Compound & Symmetry & System & Method & ΔE vs. the undeformed cell [meV per atom] & Uniaxial tensile stress (negative in compression) [GPa] \\
\hline
Zn2Pb3SeTe4 & C2/m & +1.6% uniaxial strain along [100] & r2SCAN & 0.284 & 0.176 \\